r²SCAN gives vanadium (V, which isn't a vacancy) on Y's site in cubic Y2O3 [Ia-3] (on the Y site with 6 O neighbours at a mean 2.28 Å, net spin 1 μB at charge +1 and 2 μB at charge 0) a configuration coordinate displacement ΔQ for the +1/0 transition of 1.52 amu^½ Å and a maximum atomic displacement between charge states +1 and 0 of 0.15 Å.
r²SCAN predicts that Te on O's site in wurtzite ZnO [P63mc] (net spin 0 μB at charge +6 and 1 μB at charge +5) (remark: the same atoms are lower as another defect; it has rearranged away from the named sites; one charge is never the lowest (negative U); an unsure charge correction) has a configuration coordinate displacement ΔQ for the +6/+5 transition of 15.71 amu^½ Å and a maximum atomic displacement between charge states +6 and +5 of 1.14 Å.
r²SCAN predicts that a Sc-on-Si substitution in sinoite (disilicon dinitride oxide) (net spin moment: 1 μB for charge 0, 0 μB for charge -1) has a configuration coordinate displacement ΔQ for the 0/-1 transition of 1.25 amu^½ Å and a maximum atomic displacement between charge states 0 and -1 of 0.10 Å.
r²SCAN gives N on O's site in anatase TiO2 [I41/amd] (net spin 2 μB at charge +3 and 1 μB at charge +2, in a metastable form at charge +3) (remark: one charge is never the lowest (negative U); a lower electronic state was found) a configuration coordinate displacement ΔQ for the +3/+2 transition of 4.45 amu^½ Å and a maximum atomic displacement between charge states +3 and +2 of 0.70 Å.
r²SCAN predicts that a Bi-on-B substitution in cubic boron monoarsenide (net spin moment: 0 μB for charge +2, 1 μB for charge +1) has a configuration coordinate displacement ΔQ for the +2/+1 transition of 0.76 amu^½ Å and a maximum atomic displacement between charge states +2 and +1 of 0.04 Å.
DD-r2SCAN gives Si at a substitutional site neighboring a H interstitial defect in cubic diamond (carbon) (μ_tot(q = 0) = 1 μB, μ_tot(q = -1) = 0 μB, q = 0 in a metastable atomic configuration) (remark: the pair isn't bound at some charges) a configuration coordinate displacement ΔQ for the 0/-1 transition of 0.71 amu^½ Å and a maximum atomic displacement between charge states 0 and -1 of 0.11 Å.
HISS gives Pt on Si's site next to S on Si's site in diamond cubic Si [Fd-3m] (net spin 1 μB at charge +1 and 2 μB at charge 0) (remark: the spin is unsure) a configuration coordinate displacement ΔQ for the +1/0 transition of 1.51 amu^½ Å and a maximum atomic displacement between charge states +1 and 0 of 0.10 Å.
HSE06+D3(BJ) gives near-interface V_O, amorphous Al₂O₃ on 1L WSe₂ (interface 2, depth 2.5 Å into a-Al₂O₃, 3 aluminum neighbors) (remark: one site in one model; a metastable level; not converged with the cell's size; a lower structure may be missing; this method missed its lab check; includes rebonding) a configuration coordinate displacement ΔQ for the +2/+1 transition of 11.7 amu^½ Å.